Simulation summary

## silanol-terminated SiO2 (α-cristobalite, (101) face) with 4.9 single ≡Si–OH sites per nm², surface O atom (bonded to H and Si, and to V of the adsorbate; 0.2 Å below the adsorbate-free surface's top heavy atom) beside the adsorbed product of the step O-VOCl2* + H → O-VOCl* + HCl (earlier: VOCl3 binds at O-H and loses Cl as HCl), coverage 0.61 × 10¹⁴ cm⁻²
r²SCAN ΔSCF on r²SCAN+rVV10 geometries results
remark: its lab check passed, but had no case like this; the product may have lower forms
O 1s core-level binding energy (CLBE, from the surface's pre-adsorption vacuum level, aligned to one measured peak): 539.94 eV
XPS chemical shift of O 1s from the substrate component: 1.96 eV
initial-state term of ΔE_B(O 1s) relative to the substrate line: 1.83 eV
O 1s final-state shift vs. the substrate line: 0.13 eV

## hydroxylated monoclinic HfO2(-111), 2.3 terminal and 2.3 bridging OH groups per square nanometre, after 4.6 OH-to-chlorine exchanges per square nanometre, one impact of a neutral 25 eV Ar atom, normal incidence, aimed 0.1 Å from the highest Hf atom, on a line passing 1.97 Å from an Cl 1.2 Å above the top and 0.10 Å from an Hf 0.3 Å below the top, slab at 0 K, depths below the host's highest atom, negative above it
r²SCAN molecular dynamics results
remark: the total energy wasn't well conserved; one trajectory, not a mean
increase in potential energy at t = 36.3 fs: 14.47 eV
increase in potential energy at t = 47.8 fs: 3.75 eV
increase in potential energy at t = 57 fs: 4.55 eV
increase in potential energy at t = 66 fs: 5.07 eV
increase in potential energy at t = 75.1 fs: 5.84 eV
increase in potential energy at t = 117.7 fs: 9.64 eV

## α-Al2O3 (R-3c), C on O's site next to Mg on Al's site, charge -1, spin 1, about C1 symmetry, nucleus: C with 3 Al at 1.90 to 2.07 Å and 1 Mg at 2.20 Å, part of the defect and with the most spin
r²SCAN on HSE06 geometries results
remark: in a test radical the isotropic part was over 25% off the all-electron value
isotropic ¹³C hyperfine coupling constant: 74.1 MHz
¹³C anisotropic hyperfine parameter b (A∥ = a + 2b): -35.9 MHz